Within r2SCAN, hexagonal La5Sn3C(11-21) surface (P63/mcm) is found to have a γ_surf of 0.80 J/m^2.
Within r2SCAN, cubic Mo6GaGe(110) surface (Pm-3) is found to have a γ_surf of 2.77 J/m^2.
The (001) surface of SrY2O4 (Pnma) was studied in r2SCAN, where its γ_surf equals 1.01 J/m^2.
Within r²SCAN+rVV10, L11 PdPt(01-15) surface is found to have a γ_surf of 2.29 J/m^2.
Within RPBE, tetragonal Mn2Pd3(107) surface (I4/mmm) is found to have a γ_surf of 1.27 J/m^2.
The (100) surface of Ba2SnTe3 (C2/c) was studied in r²SCAN+rVV10 (remark: perhaps lowered by a distortion), where its γ_surf equals 0.42 J/m^2.
tetragonal Ag16HgZn7Si8Se32(100) surface (I-4) was studied in r2SCAN, where its γ_surf equals 0.81 J/m^2.
Within PBEsol, the (02-21) surface of Mg2IrCu3 (R-3m) is found to have a γ_surf of 1.64 J/m^2.
orthorhombic Hf24SnSi15(101) surface (Imm2) was studied in r2SCAN, where its γ_surf equals 2.21 J/m^2.
orthorhombic Mg2Cd3Se5(010) surface (Cmc21) was studied in r²SCAN+rVV10, where its γ_surf equals 0.46 J/m^2.
tetragonal In2AlSb3(116) surface (I-4m2) was studied in r2SCAN, where its γ_surf equals 0.50 J/m^2.
Within r2SCAN, B20 chromium monosilicide(201) surface is found to have a γ_surf of 1.88 J/m^2.
Within r²SCAN+rVV10, cubic As5Se8(110) surface (F-43m) is found to have a γ_surf of 0.20 J/m^2.
Within r²SCAN+rVV10, the (111) surface of CuIn32As7P24 (Cmm2) is found to have a γ_surf of 0.78 J/m^2.
rhombohedral CdAl4P4Se(0001) surface (R3m) was studied in r²SCAN+rVV10 (remark: may be polar), where its γ_surf equals 1.14 J/m^2.
Within r²SCAN+rVV10, monoclinic CaGeI4(100) surface (C2/m) is found to have a γ_surf of 0.10 J/m^2.
tetragonal MgCdZn2Te4(110) surface (I-42m) was studied in r²SCAN+rVV10, where its γ_surf equals 0.42 J/m^2.
tetragonal Nb4CoSi(001) surface (P4/mcc) (no spin) was studied in r2SCAN, where its γ_surf equals 2.68 J/m^2.
Within r2SCAN, the (112) surface of CaAg2Bi2 (P4/nmm) is found to have a γ_surf of 0.43 J/m^2.
Within r2SCAN, hexagonal Zr2HgN(10-10) surface (P63/mmc) is found to have a γ_surf of 1.62 J/m^2.
Within r2SCAN, monoclinic Ho3Cu7Si4(001) surface (C2/m) is found to have a γ_surf of 1.39 J/m^2.
Within r2SCAN, monoclinic Sc2PdGe(001) surface (P21/m) is found to have a γ_surf of 1.38 J/m^2.
cubic Ca3SbBr3(310) surface (Pm-3m) was studied in r²SCAN+rVV10, where its γ_surf equals 0.55 J/m^2.
Within r2SCAN, cubic ScRhSb(331) surface (F-43m) is found to have a γ_surf of 1.33 J/m^2.
monoclinic Co2Ir(111) surface (Cm) was studied in r²SCAN+rVV10, where its γ_surf equals 2.71 J/m^2.
orthorhombic YZr4N5(103) surface (Immm) was studied in r2SCAN, where its γ_surf equals 1.83 J/m^2.
The (211) surface of GaAlSb2 (P-4m2) was studied in r²SCAN+rVV10, where its γ_surf equals 0.81 J/m^2.
The (100) surface of Hf6Pd7Al16 (Fm-3m) was studied in r²SCAN+rVV10, where its γ_surf equals 2.07 J/m^2.
A (001)-oriented surface of monoclinic Pb5Zr4TiO15 (PZT 80/20) (Cm) was studied in r2SCAN (remark: perhaps lowered by a distortion), where its γ_surf equals 0.94 J/m^2.
The (111) surface of NdNiGe2 (Cmcm) (no spin) was studied in r2SCAN, where its γ_surf equals 1.23 J/m^2.
monoclinic As2TeSe6(40-1) surface (C2/m) was studied in r²SCAN+D4, where its γ_surf equals 0.18 J/m^2.
tetragonal La4YSi2B8(001) surface (P4/mbm) was studied in r2SCAN, where its γ_surf equals 1.20 J/m^2.